Computed values

Q: What does HISS + transition-state theory with a kT/h prefactor give for a Si dangling bond (backed by three Si, a model of the Pb1 centre) near the interface of model 2 of the SiO2/Si(001) interface (1.1 Å into the Si from interface 2, total charge +1, reaction: Si-H + H on an anion → bare Si + H2) (remark: one path at one site in one model; the H2 is bound to the site; the same calculation in HSE06 missed its lab check)?
A: The log10 of the forward rate constant (s⁻¹) from the ZPE-corrected barrier at 125 °C is 5.3, the log10 of the forward rate constant (s⁻¹) from the ZPE-corrected barrier at 400 °C is 8.7, the log10 k_−1 (k_−1 in s⁻¹, reverse step, ZPE-corrected) at 125 °C is 8.0 and the log10 k_−1 (k_−1 in s⁻¹, reverse step, ZPE-corrected) at 400 °C is 10.2.